First-principles data

| Crystal | Symmetry | Functional | Remark | Result |
|---|---|---|---|---|
| MgNi4O5(O2)2 | P2/c | r2SCAN+U | - | hole mass (at 16° from the normal to the ab plane) 0.39 m_e; hole mass (at 16° from a) 3.1 m_e; hole mass (along b) 13 m_e |
| Rh4Mn | I4/m, No. 87 | r²SCAN | - | states at the Fermi level per eV per atom of its element (Mn 3d) 0.51; states at the Fermi level per eV per atom of its element (Rh 4d) 1.21 |
| Au4Mg4Y3 | Immm, No. 71 | r²SCAN | - | electrons per atom (filled shells, Y 4d) 2.3; band centre from the Fermi level (filled shells, Y 4d) -2.20 eV; electrons per atom (filled shells, Au 5d) 9.7; band centre from the Fermi level (filled shells, Au 5d) -5.17 eV |
| anyuiite (Pb2Au) | - | r²SCAN | metallic, and in good metals electrons carry most of the heat | bulk over shear modulus 5.44; longitudinal sound speed 2.47 km/s; transverse sound speed 0.95 km/s; mean sound speed 1.08 km/s; Debye temperature 108 K; minimum lattice thermal conductivity 0.28 W/(m K) |
| BiCrO3 | R3c | r2SCAN+U | - | bulk modulus 138 GPa |
| GaAu8Ag4 | Pmm2, No. 25 | r²SCAN | - | plasma frequency 5.41 eV; rms Fermi velocity 8.96 ×10⁵ m/s; resistivity times mean free path 16.4 ×10⁻¹⁶ Ω m²; lowest plasma frequency 4.86 eV; highest plasma frequency 5.77 eV; resistivity times mean free path along best axis 14.9 ×10⁻¹⁶ Ω m² |
| PuSrLi2O6 | R-3, No. 148 | r²SCAN | - | theoretical least direct gap with spin-orbit coupling 0.40 eV |
| SrNiN3 | C2/m | r²SCAN | - | elastic constant (C11) 102 GPa; elastic constant (C12) 27.8 GPa; elastic constant (C13) 21.7 GPa; elastic constant (C22) 51.5 GPa; elastic constant (C23) 28.1 GPa; elastic constant (C33) 115 GPa |
| Bi3Pt2 | R-3c, No. 167 | r2SCAN+rVV10 | metallic, and in good metals electrons carry most of the heat | bulk over shear modulus 4.57; longitudinal sound speed 2.97 km/s; transverse sound speed 1.22 km/s; mean sound speed 1.39 km/s; Debye temperature 140 K; minimum lattice thermal conductivity 0.35 W/(m K) |
| Ag4Cu | C2/m, No. 12 | r²SCAN | - | states at the Fermi level 0.27 per eV per atom |
| AlZn2Co5B2 | P4/mbm, No. 127 | r²SCAN | - | magnetic moment 0.00 μB per atom |
| type-I clathrate Na4Si23 | - | r²SCAN | - | states at the Fermi level 0.29 per eV per atom |
| YCoAl | Pnma | r²SCAN | - | elastic constant (C44) 73.8 GPa; elastic constant (C55) 43.9 GPa; elastic constant (C66) 44.9 GPa |
| Pt3ZrCa2Ge4 | P-4m2, No. 115 | r²SCAN | - | plasma frequency 3.59 eV; rms Fermi velocity 5.11 ×10⁵ m/s; resistivity times mean free path 20.4 ×10⁻¹⁶ Ω m²; lowest plasma frequency 1.79 eV; highest plasma frequency 4.20 eV; resistivity times mean free path along best axis 15.1 ×10⁻¹⁶ Ω m² |
| InAu6Ca5 | Immm, No. 71 | r²SCAN | - | electrons per atom (filled shells, Au 5d) 9.8; band centre from the Fermi level (filled shells, Au 5d) -4.69 eV; electrons per atom (filled shells, In 5s) 1.6; band centre from the Fermi level (filled shells, In 5s) -5.10 eV; electrons per atom (filled shells, In 5p) 2.7; band centre from the Fermi level (filled shells, In 5p) -2.70 eV |
| CrY6O12 | R-3, No. 148 | r²SCAN | - | electron density of states mass 12 m_e; effective density of conduction states at 300 K 1.1e+21 per cm³; distance to the next conduction band 0.00 eV; hole mass 3.7 m_e; hole density of states mass 10 m_e; effective density of valence states at 300 K 8.5e+20 per cm³ |
| ScPSe2S2 | P-1 | r2SCAN+rVV10 shifted to the HSE06 gap | - | refractive index at long wavelengths 2.54; electronic permittivity 6.47; refractive index at 589 nm 2.78; birefringence at long wavelengths 0.275; birefringence at 589 nm 0.363; onset of direct absorption at 1 per μm 2.25 eV |
| CdCuAgSiTe4 | I-4, No. 82 | r2SCAN+rVV10 | - | gap slope with pressure 60.0 meV/GPa; theoretical gap slope with log volume -3.13 eV; theoretical least direct gap slope with log volume -3.13 eV; hydrostatic bulk modulus 52.2 GPa |
| Sn4CuCo | P4/mmm, No. 123 | r²SCAN | - | electrons per atom (filled shells, Co 3d) 8.0; band centre from the Fermi level (filled shells, Co 3d) -1.72 eV; electrons per atom (filled shells, Cu 3d) 9.7; band centre from the Fermi level (filled shells, Cu 3d) -3.83 eV; electrons per atom (filled shells, Sn 5s) 1.5; band centre from the Fermi level (filled shells, Sn 5s) -7.57 eV |
| BaCaS2O8 | P-3m1, No. 164 | r²SCAN | - | distance to the next valence band 0.04 eV |
| Bi2La6TeSe3 | C2/m, No. 12 | r2SCAN+rVV10 | - | plasma frequency 2.75 eV; rms Fermi velocity 4.54 ×10⁵ m/s; resistivity times mean free path 30.9 ×10⁻¹⁶ Ω m²; lowest plasma frequency 2.68 eV; highest plasma frequency 2.82 eV; resistivity times mean free path along best axis 30.1 ×10⁻¹⁶ Ω m² |
| GaTi10Sb6 | P-31m, No. 162 | r²SCAN | - | resistivity times mean free path along worst axis 40.9 ×10⁻¹⁶ Ω m² |
| Al2Zn7Mg3 | R-3m, No. 166 | r²SCAN | - | mean Bader charge (Mg) 1.56 e; mean Bader charge (Zn) -0.75 e; mean Bader charge (Al) 0.29 e |
| CuTl2I2F2 | P-1, No. 2 | HSE06 | - | theoretical band gap 1.61 eV |